Calculated properties

| crystal | case | functional | remark | core-level O 1s binding-energy shift (relative to its element's mean in the defect-free film) [eV] |
|---|---|---|---|---|
| amorphous InGaZnO4 quenched at 270 K/ps | O atom (of a hydroxyl; neighbours Ga at 2.06 Å (which has 5 O), Zn at 2.14 Å (5 O), In at 2.17 Å (6 O); H at 0.964 Å; 0.96 Å from the defect) at interstitial H (charge +1; as a hydroxyl; nearest metals Ga at 2.3 Å, In at 2.5 Å, Ga at 2.5 Å, Zn at 2.6 Å and Ga at 2.7 Å) | HSE06 ΔSCF on r²SCAN geometries | a learned potential made the glass; without the cell's charged background, about 0.2 eV higher per unit of positive charge | 1.98 |